the V2 W1 (2 1 0) surface (Fd-3m, #227) was studied in DFT-r2SCAN, where its surface energy γ equals 3.37 J/m2. Within DFT-r2SCAN, the (0001) surface of Re2GeSi (P-6m2) is found to have a surface energy γ of 2.33 J/m2. the C1 Cr3 N2 (0 0 1) surface (P4/mmm, #123) was studied in DFT-r2SCAN, where its surface energy γ equals 0.21 J/m2. Within DFT-PBEsol, the Ga2 O4 Pb1 (0 1 0) surface (Pnma, #62) is found to have a surface energy γ of 0.13 J/m2. the N2 O1 Zr6 (0 0 1) surface (Pnnm, #58) was studied in DFT-r2SCAN, where its surface energy γ equals 1.94 J/m2. The (010) surface of MgGaSbSe (Pmm2) was studied in r2SCAN+rVV10, where its surface energy γ equals 0.52 J/m2. The (112) surface of TiW3 (Immm) was studied in DFT-r2SCAN, where its surface energy γ equals 3.08 J/m2. Within DFT-r2SCAN, the Al4 Fe2 Ga2 Ru9 Ta1 (0 1 1) surface (P-1, #2) is found to have a surface energy γ of 2.77 J/m2.